Simulation summary

Within PBEsol, SrAuP (space group Cmc21) is found to have a cell volume per atom of 23.9 Å3/atom. A neutral Cr-on-In antisite defect in chromium indium aluminum carbide (Cr<sub>4</sub>InAlC<sub>2</sub>) (space group P-6m2) (32-atom cell) was studied in PBEsol (remark: doubtful), where its electronic DOS in a window of about ±0.4 eV centered on the Fermi energy equals 0.858 states/eV per atom, its total magnetic moment per cell equals 0.058 μ_B, its largest atomic spin magnetic moment equals 2.754 μ_B and its spin polarisation near the Fermi level equals -3.55 %. Within MACE-MPA-0 (machine-learned potential), an I substitutional on Cl in CsClF<sub>2</sub> (space group R-3m) (1 in 8) is found to have a substitutional energy of -0.63 eV. Within r2SCAN, scandium(III) telluride(010) (space group Immm) (17.3 Å film) is found to have a VBM depth below vacuum of 5.16 eV. Within WC, the Sc-Ni-Cu compound ScNi<sub>2</sub>Cu<sub>4</sub> (space group I4/mmm) is found to have an electronic DOS in a window of about ±0.4 eV centered on the Fermi energy of 0.686 states/eV per atom. The neutral Si vacancy in niobium molybdenum silicide (NbMoSi) (space group Pnma) (24-atom cell, from the pure elements) was studied in PET-OMAD-S (machine-learned potential), where its defect formation enthalpy ΔH<sub>f</sub> equals 3.40 eV. Within r2SCAN, the (010) surface of ScVO4 (space group P2/c) (5.2 Å film) is found to have a VBM depth below vacuum of 8.09 eV. Within HSE06, the neutral O vacancy (site 1 of 4) in calcium lead titanium oxide (CaPbTi<sub>2</sub>O<sub>6</sub>) (space group Amm2) (30-atom cell) is found to have a displacement d<sub>max</sub> of the most displaced host atom of 0.102 Å. Within HSE06, the (11-20) surface of cesium rubidium yttrium selenide (CsRbY<sub>2</sub>Se<sub>4</sub>) (space group P-6m2) (10.4 Å film) is found to have a calculated bandgap energy of 2.71 eV. Within r2SCAN, cadmium metaniobate (space group C2/m) is found to have a Debye temperature Θ<sub>D</sub> from the average sound velocity of 422.7 K. A neutral As interstitial in TlMnAsI6 (space group P312) (27-atom cell) was studied in GAM, where its total magnetic moment per cell equals 14 μ_B and its largest atomic spin magnetic moment equals 4.465 μ_B. Within r2SCAN, YRhNiB2C (space group I-4m2) is found to have a unit cell dimension a of 3.609 Å and a lattice constant c of 10.55 Å. Within PBEsol, Al substituting for Co (6-fold site) in Zr4Co7Ge6 (space group Im-3m) (1 in 14) is found to have a substitutional energy of 1.81 eV. Within PET-OMat-S (machine-learned potential), the Ti-V-Co-Ir compound TiV<sub>5</sub>Co<sub>5</sub>Ir (space group Cm) is found to have a cell volume per atom of 12.7 Å3/atom. The (110) surface of indium tin antimonide (InSn<sub>2</sub>Sb) (space group I-42d) (4.6 Å film) was studied in LDA (remark: doubtful: it includes the strain energy of another functional's geometry), where its surface energy per unit area equals 0.56 J m-2. Within optB86b-vdW, an Ir substitutional on Si in thortveitite (scandium disilicate) (space group C2/m) (1 in 8) (remark: doubtful) is found to have a calculated largest E<sub>g</sub> near the Fermi energy of 1.274 eV. Within HSE06, a Zn substitutional on Mg in Cs-Mg-Bi compound CsMg<sub>4</sub>Bi<sub>3</sub> (space group P4/mmm) (1 in 16) is found to have a substitutional energy of 0.71 eV. A Si substitutional on Ge in LaYGeSe (space group R3m) (1 in 7) was studied in r2SCAN, where its unit cell dimension a equals 4.263 Å, its lattice constant c equals 21.01 Å, its average distance from the dopant site to its 6 nearest neighbors equals 2.961 Å and its ΔV/V (per-atom volumes) equals -0.109 %. Within HSE06, Hf substituting for Ta in TaSnSe2 (space group P63/mmc) (1 in 8) is found to have an electronic DOS in a window of about ±0.4 eV centered on the Fermi energy of 0.348 states/eV per atom. A neutral Ga-on-Zn antisite (4-fold site) in Ca2Zn3Ga4Si (space group P-4m2) (30-atom cell, from the pure elements) was studied in PBEsol, where its defect formation enthalpy ΔH<sub>f</sub> equals 0.05 eV. The (010) surface of hafnium molybdenum platinum silicide (Hf<sub>2</sub>MoPtSi<sub>2</sub>) (space group Pmc2<sub>1</sub>) (15.4 Å film) was studied in rev-vdW-DF2 (remark: doubtful: it includes the strain energy of another functional's geometry), where its surface energy per unit area equals 2.52 J m-2. Within TASK, sodium gold titanium telluride (NaAu<sub>3</sub>TiTe<sub>4</sub>) (space group P-43m) is found to have a calculated largest E<sub>g</sub> near the Fermi energy of 1.283 eV and a calculated HOMO-LUMO energy gap ΔE<sub>HL</sub> of 1.283 eV. Within OFR2, the (110) surface of V-Rh-Pt compound V<sub>3</sub>Rh<sub>2</sub>Pt (space group P4/mmm) (7.6 Å film) is found to have an electronic DOS in a window of about ±0.2 eV centered on the Fermi energy of 1.262 states/eV per atom. Within HSE06, LiSnBr3 (space group P21/m) is found to have a cell volume per atom of 33.5 Å3/atom.